First-principles data

D022 TaAl3 (I4/mmm), (100) surface, 11.5 Å film
functional: GGA-PBEsol
γ_surf: 2.16 J m-2

KC (Immm)
functional: PBE+D3(BJ)
calculated E_g: 3.28 eV

ordered Si₀.₈₇₅Ge₀.₁₂₅ (P4̄3m)
functional: r²SCAN
shear sound speed (polycrystalline): 4.963 km/s
θ_D^el: 597.2 K

In₄AlGaP₄As₂ (P2), neutral Ga_In center (site 1 of 2), simulation box of 24 atoms
functional: GGA-PBE
calculated widest DOS gap near the Fermi level E_F: 0.602 eV
calculated electronic gap between occupied and empty levels: 0.602 eV

GaAl4As4P (I-4)
functional: r²SCAN
calculated E_g: 1.80 eV

NaCl-type InP
functional: GGA-PBEsol
length of lattice vector a: 5.458 angstrom

MoReS3Se (Pmn21), sheet, 1 layer
functional: PBE+D3(BJ)
formation energy per atom: -0.52 eV per atom

Al₂B₂N₃P (Cm), (010)-oriented surface, 4.0-Å-thick slab
functional: r²SCAN
electron affinity (EA): 4.22 eV

rock-salt TiN (Fm-3m), (001) surface, 8.5 Å film
functional: SevenNet-0 (machine-learned potential)
γ_surf: 1.41 J m-2

zinc-blende AlP (F4̄3m), S_P center, 1 out of 16
functional: GGA-PBE
length of lattice vector a: 5.495 angstrom
mean dopant–neighbour distance over the 4 closest atoms: 2.459 angstrom
volumetric strain based on volume per atom: -0.550 %

BiSbSe₂Te (R3m), isolated sheet, 2-layer stack
functional: PBEsol+D3(BJ)
electron affinity (EA): 4.67 eV

HfZrN₂Cl₂ (R3m), isolated sheet, layer number N = 1
functional: GGA-PBEsol
remark: doubtful
electron affinity (EA): 4.83 eV